{"formula": "amorphous SiO2 with 1.4 free OH per nm²", "case": "etch step (*O)3Si(OH) + H2O(g) → (*O)2Si(OH)2 + *OH (H2O breaking the Si-O back bond, with a neighbouring group of the surface as the proton's relay), at the Si that starts bonded to O at 1.62, O at 1.64, O at 1.64 and O at 1.66 Å, whose 1.64 Å bond breaks, 1.45 nm² cell", "xc": "r2SCAN+rVV10", "remark": "one patch of a glass that a learned potential made; one site of one small amorphous model; the surface is metastable, as it has a lower form", "ΔZPE for reactant adsorption [eV]": 0.14}